compound, system, theory, remark, result
R-stacked bilayer WS₂ sliding from the AbA BcB to the AbA CaC configuration, "under a vertical pressure of 4 GPa, sites lettered from the bottom, anions in capitals", rev-vdW-DF2, not checked against measurements, a (fixed at the monolayer value) 3.170 Å; change in electrostatic potential difference across the slab (vacuum above minus vacuum below) 226.8 mV; switchable 2D polarization (half the absolute change in out-of-plane dipole moment per unit area) 1.004 pC/m; monolayer (1L) 2D stiffness C11 150.3 N/m; monolayer (1L) 2D stiffness C12 31.2 N/m
vdW stack of 5 MoS₂ monolayers ordered AbA/BcB/AbA/BcB/AbA from the bottom up, "sites lettered from the bottom, anions in capitals", optB86b-vdW, not checked against measurements, a (fixed at the monolayer value) 3.161 Å; layer-layer binding energy per vdW interface 25.23 meV/Å²; potential step (top vacuum minus bottom vacuum) 0.0 mV; vertical 2D polarization (up is positive) 0.000 pC/m